Calculated properties

Crystal & Symmetry & Functional & V/N [Å³/atom] \\
\hline
Na2TiO2S & C2/c & r2SCAN meta-GGA & 17.1 \\
FeNbBr6 & C2 & PBE+U & 35.4 \\